Calculated properties

With HSE06 on r²SCAN geometries, we obtain for an O atom (bonded to 1 In, 1 Ga and 1 Zn; 2.65 Å from the defect) at interstitial H (charge -1; as a hydroxyl; nearest metals In at 2.5 Å, In at 2.7 Å, Ga at 2.9 Å, In at 3.0 Å and Ga at 3.0 Å) in low-density non-crystalline InGaZnO₄ (mass density 5.53 g/cm³) (remark: such values missed their lab check; a learned potential made the glass; it may ionize in a larger cell; metals trap two of the electrons, and in HSE06 such forms are almost never as stable as charge +1) an oxygen-17 quadrupolar coupling C_Q of 5.34 MHz.